Relaxed structures from a DFT study of Zn2SnO4 (P4122) with Ce on 25% of the Sn sites (3.1×10²¹ cm⁻³); periodic array of neutral dopants, at the undoped r2SCAN lattice

They can include metastable forms, forms that only their symmetry keeps from distorting, and reference structures, such as a clean host or a free molecule. Many lattices were held, and may come from another functional.

A doped cell (1 Ce, 16 O, 3 Sn and 8 Zn atoms), relaxed in r2SCAN on the undoped crystal's lattice:
28
Lattice="6.133 0 0 0 6.133 0 0 0 8.6148" pbc="T T T"
Ce 3.066 1.267 0
Zn 0 1.409 0
O 4.639 2.95 0.113
O 4.715 6.049 0.1
Zn 1.506 4.503 1.099
O 6.107 1.587 2.108
Zn 4.828 0.017 2.209
O 3.258 1.578 2.223
Sn 4.704 3.084 2.171
O 3.194 4.567 2.226
O 6.084 4.563 2.262
Zn 1.571 1.576 3.282
O 4.559 3.235 4.234
Zn 0 4.73 4.307
Sn 3.066 4.719 4.307
O 4.581 6.07 4.263
O 1.574 3.235 4.381
O 1.552 6.07 4.352
Zn 4.562 1.576 5.333
Zn 1.305 0.017 6.405
O 2.875 1.578 6.391
Sn 1.429 3.084 6.444
O 0.049 4.563 6.353
O 2.939 4.567 6.389
O 0.026 1.587 6.507
Zn 4.627 4.503 7.516
O 1.494 2.95 8.502
O 1.418 6.049 8.515
